DFT results

the gas-phase dissociative electron attachment e⁻ + RhBr(CO)3 → RhBr(CO)2⁻ + CO; r2SCAN-D4//ωB97X-D3(BJ) (remark: not checked against measurements); 0 K thermochemical threshold energy: -0.95 eV
the gas-phase dissociative electron attachment e⁻ + MnH(CO) → Mn(CO) + H⁻; PBE0-D3(BJ)//ωB97X-D3(BJ) (remark: not checked against measurements; a ligand is only loosely held, with no true bond); 0 K thermochemical threshold energy: 2.02 eV
ion-pair dissociation of gaseous B(NH3) into B⁻ and NH3⁺ by electron impact; ωB97M-V//ωB97X-D3(BJ) (remark: not checked against measurements; the neutral has a lower form); 0 K thermochemical threshold energy: 10.34 eV
dissociative electron attachment to gas-phase InF3(CO) producing InF3⁻ and CO; B2GP-PLYP-D3(BJ)//ωB97X-D3(BJ) (remark: not checked against measurements); 0 K thermochemical threshold energy: -1.98 eV